Calculated properties

- RbNbCl6 (R-3m), (11-20)-oriented surface, film 14.4 angstroms in thickness: r2SCAN meta-GGA calculated band gap 2.32 eV
- Y5Ru4Ga (P4/mmm): GGA-PBEsol (remark: without LO-TO splitting) maximum zone-center phonon frequency (no LO-TO splitting) 222 cm⁻¹
- rhombohedral NdOF, (0001)-oriented surface, film 6.5 angstroms in thickness: HISS calculated band gap 6.06 eV
- Cs4Au3Ag (Pmm2), Cu(Ag) defect, sublattice concentration 1/4: r2SCAN meta-GGA cell parameter a 4.957 angstrom, unit-cell parameter b 5.136 angstrom, c lattice constant 12.82 angstrom, avg. dopant–NN distance (2 neighbors) 2.577 angstrom, per-atom volume change ΔV/V0 -0.554 %
- AsTe2, (0001) film, around 11 angstroms thick, outermost tellurium swapped out for sulfur: HSE06 hybrid DFT (remark: doubtful) work function 5.64 eV
- La9AlSn2 (P4/mmm), As(Sn) defect, sublattice concentration 1/4: GGA-PBEsol energy of substitution -0.27 eV
- Mg3Pd2AuGa3 (P-62m), Mg(Pd)^{0} defect, supercell of 27 atoms: GGA-PBEsol (remark: doubtful) density of states within about 0.4 eV of the Fermi energy 0.293 states/eV per atom
- TiCoSi (P-62m), Mg substituting for Co, 1 in 9: HSE06 hybrid DFT energy of substitution 1.36 eV